Q: What does r²SCAN give for a sheet of FeCoPI (+3% biaxial strain in its plane) (remark: doubtful)?
A: The distance from iodine to the closest atom in its first coordination shell is 2.483 Å and the d_max from I to its first coordination shell is 2.490 Å.